Computed values

TiPdAu$_{2}$ (space group #59) by r2SCAN => volume per atom 16.1 Å3/atom
Mg$_{2}$SCl$_{2}$ (space group #164) by r2SCAN => volume per atom 20.9 Å3/atom
Mg$_{15}$CrSi$_{8}$O$_{32}$ (space group #12) by r2SCAN0 => volume per atom 9.2 Å3/atom
Ca3Bi2Ge3O12 (space group Ia-3d) by HSE06 => volume per atom 13.7 Å3/atom
Al$_{32}$C$_{16}$TeSe$_{7}$S$_{8}$ (space group #82) by r2SCANh => volume per atom 15.9 Å3/atom
CuRhSnS$_{4}$ (space group #91) by HSE06 => volume per atom 18.7 Å3/atom
HgAlI$_{4}$ (space group #2) by r2SCAN+rVV10 => volume per atom 38.5 Å3/atom
Co$_{16}$GeO$_{3}$(CO$_{3}$)$_{15}$ (space group #155) by r2SCAN+U => volume per atom 9.5 Å3/atom
sulvanite Cu$_{3}$NbTe$_{4}$ by r2SCAN+rVV10 => volume per atom 26.5 Å3/atom
ErInTe$_{2}$ (space group #166) by r2SCAN+rVV10 => volume per atom 32.8 Å3/atom
LiCu$_{3}$S$_{3}$ (space group #160) by r2SCAN => volume per atom 18.2 Å3/atom
V$_{2}$WOs (space group #225) by r2SCAN => volume per atom 13.9 Å3/atom
Al$_{5}$Sb$_{3}$Te$_{3}$ (space group #8) by r2SCAN => volume per atom 30.7 Å3/atom
Mg$_{7}$Ga (space group #187) by r2SCAN => volume per atom 21.4 Å3/atom
SiAs2Se4 (space group Cm) by rev-vdW-DF2 => volume per atom 22.4 Å3/atom
PrSeF (space group P4/nmm) by r2SCAN+rVV10 => volume per atom 19.7 Å3/atom